Simulation summary

With optB88-vdW//rev-vdW-DF2, we obtain for the reaction 4/3 AlH3(N(CH3)3)(g) + MoCl4(g) → Mo(s) + 4/3 AlCl3(g) + 4/3 N(CH3)3(g) + 2 H2(g) (remark: this method missed its lab check, putting depositions too far uphill) an electronic reaction energy of -3.28 eV, a reaction free energy with each gas at 1 bar (200 °C) of -4.62 eV, a reaction free energy with each gas at 1 bar (300 °C) of -4.88 eV and a reaction free energy with each gas at 1 bar (400 °C) of -5.14 eV.
With RPBE//rev-vdW-DF2, we obtain for the reaction Rh(EtCp)(cod)(g) + 81/2 O3(g) → Rh(s) + 15 CO2(g) + 81/2 O2(g) + 21/2 H2O(g) (cod: 1,5-cyclooctadiene) (remark: this method missed its lab check, putting depositions too far uphill) an electronic reaction energy of -142.63 eV, a reaction free energy with each gas at 1 bar (200 °C) of -159.19 eV, a reaction free energy with each gas at 1 bar (300 °C) of -162.79 eV and a reaction free energy with each gas at 1 bar (400 °C) of -166.29 eV.
Calculations on the reaction Ru(C2H5)Cp(CO)2(g) + 7 HCOOH(g) → Ru(s) + 16 CO(g) + 12 H2(g) with r2SCAN+rVV10//rev-vdW-DF2 (remark: this method missed its lab check, putting depositions too far uphill) yield an electronic reaction energy of 20.81 eV, a reaction free energy with each gas at 1 bar (200 °C) of 4.42 eV, a reaction free energy with each gas at 1 bar (300 °C) of 1.67 eV and a reaction free energy with each gas at 1 bar (400 °C) of -1.09 eV.